Q: What does GGA-PBEsol give for Nb₂TiVO₈ [Pmmm] (biaxially strained by +1.5% in the (001) plane)?
A: The magnetic moment is 0.2 μB/atom.